Cd₄Hg₂SSe₅ (P3m1), neutral Cd-site vacancy (site 4 of 4), supercell of 36 atoms
functional: LDA
remark: doubtful
total spin magnetic moment of the cell: 0.203 μ_B
largest atomic spin magnetic moment: 0.028 μ_B